When a Ga atom (neighbours O at 1.84, 1.84, 1.86 and 1.87 Å; nearest metal Zn at 3.09 Å) in non-crystalline InGaZnO4 (melt-quench model no. 1, without defects) is calculated with r²SCAN ΔSCF (remark: not checked against measurements; a learned potential made the glass), the Ga 2p BE shift vs. mean Ga BE of the defect-free film is -0.04 eV.

When a Ga atom (with a share of the trapped electrons; neighbours O at 1.86, 1.92 and 1.96 Å; nearest metal Ga at 2.49 Å; 1.59 Å from the defect) at an O vacancy (charge 0; the missing O was bonded to 3 Ga; nearest metals Ga at 1.6 Å, Ga at 1.6 Å, Ga at 1.9 Å, Ga at 3.4 Å and Ga at 3.5 Å) in amorphous Ga2O3 is calculated with HSE06 ΔSCF on r²SCAN geometries (remark: not checked against measurements; a learned potential made the glass), the Ga 2p BE shift vs. mean Ga BE of the defect-free film is 0.02 eV.

When a Ga atom (neighbours O at 1.84, 1.85, 1.85 and 1.95 Å; nearest metal In at 3.13 Å) in amorphous InGaO_x (In/Ga = 2/1) (melt-quench model no. 2, without defects) is calculated with r²SCAN ΔSCF (remark: not checked against measurements; a learned potential made the glass), the Ga 2p BE shift vs. mean Ga BE of the defect-free film is 0.06 eV.

We ran LAK ΔSCF on r²SCAN geometries on a Ga atom (with a share of the trapped electrons; neighbours O at 1.86, 1.88, 1.98 and 2.05 Å; nearest metal In at 2.70 Å; 3.07 Å from the defect) at an O vacancy holding one H (charge -1; as H on metal; the missing O was bonded to 4 In; nearest metals In at 2.1 Å, In at 2.3 Å, In at 2.3 Å, In at 2.6 Å and Ga at 3.1 Å) in amorphous InGaO_x (In/Ga = 1/1) (remark: not checked against measurements; a learned potential made the glass; it may ionize in a larger cell; metals trap two of the electrons, and in HSE06 such forms are almost never as stable as charge +1; without the cell's charged background, about 0.2 eV higher per unit of positive charge) and found that its Ga 2p BE shift vs. mean Ga BE of the defect-free film is -0.53 eV.

We ran LAK ΔSCF on r²SCAN geometries on a Ga atom (with a share of the trapped electrons; neighbours O at 1.85, 1.89 and 1.99 Å; nearest metal Ga at 2.53 Å; 1.61 Å from the defect) at an O vacancy (charge 0; the missing O was bonded to 3 Ga; nearest metals Ga at 1.4 Å, Ga at 1.6 Å, Ga at 3.3 Å, Zn at 3.3 Å and Zn at 3.3 Å) in amorphous mixed oxide of indium, gallium and zinc in the atomic proportions 1:3:2 (remark: not checked against measurements; a learned potential made the glass) and found that its Ga 2p BE shift vs. mean Ga BE of the defect-free film is -0.40 eV.

We ran r²SCAN ΔSCF on a Ga atom (neighbours O at 1.79, 1.88 and 2.00 Å; H at 1.53 Å; nearest metal Ga at 3.01 Å; 1.53 Å from the defect) at an O vacancy holding one H (charge +1; as H on metal; the missing O was bonded to 3 Ga; nearest metals Ga at 2.0 Å, Ga at 2.2 Å, Ga at 2.7 Å, Ga at 3.0 Å and Ga at 3.3 Å) in amorphous In-Ga oxide (In:Ga = 1:5) (remark: not checked against measurements; a learned potential made the glass; includes a lasting rearrangement of the glass; without the cell's charged background, about 0.2 eV higher per unit of positive charge) and found that its Ga 2p BE shift vs. mean Ga BE of the defect-free film is -0.30 eV.

When a Ga atom (neighbours O at 1.84, 1.84, 1.86 and 1.90 Å; nearest metal Ga at 3.05 Å) in amorphous mixed oxide of indium, gallium and zinc in the atomic proportions 1:3:6 (melt-quench model no. 3, without defects) is calculated with HSE06 ΔSCF on r²SCAN geometries (remark: not checked against measurements; a learned potential made the glass), the Ga 2p BE shift vs. mean Ga BE of the defect-free film is -0.16 eV.

We ran HSE06 ΔSCF on a Ga atom (bonded to 4 O at 1.76 to 1.94 Å; at the interface) in a stack of amorphous SiO2 on β-Ga2O3(010) (remark: atoms' shifts narrowly missed their lab check; one small model of the interface) and found that its Ga 2p binding energy shift with respect to the average peak position within the β-Ga2O3 is 0.70 eV.

We ran r²SCAN ΔSCF on a Ga atom (with a share of the trapped electrons; neighbours O at 1.87, 1.91 and 1.92 Å; nearest metal In at 2.67 Å; 1.65 Å from the defect) at an O vacancy (charge 0; the missing O was bonded to 1 In and 1 Ga; nearest metals Ga at 1.6 Å, In at 1.7 Å, Ga at 2.8 Å, Zn at 3.0 Å and Ga at 3.7 Å) in amorphous In-Ga-Zn oxide (In:Ga:Zn = 1:4:1) (remark: not checked against measurements; a learned potential made the glass) and found that its Ga 2p BE shift vs. mean Ga BE of the defect-free film is -0.36 eV.

We ran LAK ΔSCF on r²SCAN geometries on a Ga atom (with a share of the trapped electrons; neighbours O at 1.86, 1.88 and 1.98 Å; nearest metal Ga at 2.38 Å; 1.7 Å from the defect) at an O vacancy holding one H (charge -1; as H on metal; the missing O was bonded to 2 Ga and 2 Zn; nearest metals Ga at 1.4 Å, Ga at 1.7 Å, Ga at 2.1 Å, Ga at 3.0 Å and Ga at 3.6 Å) in amorphous Ga-Zn oxide (Ga:Zn = 5:1) (remark: not checked against measurements; a learned potential made the glass; metals trap two of the electrons, and in HSE06 such forms are almost never as stable as charge +1; without the cell's charged background, about 0.2 eV higher per unit of positive charge) and found that its Ga 2p BE shift vs. mean Ga BE of the defect-free film is -0.54 eV.